Calculated properties

With r2SCAN, we obtain for an Y–S defect pair (Y_Al–S_N) in AlN (aluminum nitride) a lowest calculated energy vs. the NN pair (charge +1, separation 3.08 Å) of -0.79 eV, a lowest calculated energy vs. the NN pair (charge +1, separation 3.64 Å) of -0.50 eV and a lowest calculated energy vs. the NN pair (charge +1, separation 4.37 Å) of -0.21 eV.

With r2SCAN, we obtain for a Ge–Bi defect pair (Ge_Si–Bi_Si) in Si (silicon) a lowest calculated energy vs. the NN pair (charge +1, separation 3.85 Å) of 0.04 eV, a lowest calculated energy vs. the NN pair (charge +1, separation 4.52 Å) of 0.02 eV and a lowest calculated energy vs. the NN pair (charge +1, separation 5.45 Å) of 0.03 eV.

With r2SCAN, we obtain for a Sn–Ba defect pair (Sn_Hf–Ba_Hf) in monoclinic hafnium oxide (P2_1/c, #14) a lowest calculated energy vs. the NN pair (charge -2, separation 4.54 Å) of 0.33 eV.

With r2SCAN, we obtain for a vacancy–Ag defect pair (Va_Zn–Ag_Zn) in ZnO (zinc oxide) a lowest calculated energy vs. the NN pair (charge -3, separation 4.56 Å) of -0.07 eV.